Task: estimate the r2SCAN result for an O atom (neighbours Zn at 1.97 Å (which has 4 O), Zn at 1.99 Å (4 O), In at 2.15 Å (4 O), In at 2.20 Å (6 O); 2.56 Å from the defect) at an O vacancy holding one H (charge +1; as H on metal; the missing O was bonded to 2 In and 1 Zn; nearest metals In at 2.0 Å, In at 2.1 Å, Zn at 2.2 Å, Zn at 3.1 Å and Ga at 3.2 Å) in low-density amorphous InGaZnO$_{4}$ (5.24 g/cm³) (remark: not checked against measurements; a learned potential made the glass; without the cell's charged background, about 0.2 eV higher per unit of positive charge; with the core hole its sign may differ).
Answer: O 1s BE shift (initial state only) vs. mean O BE of the defect-free film 0.32 eV and initial-state O 1s core-level binding energy shift relative to the same atom in the defect-free structure 0.63 eV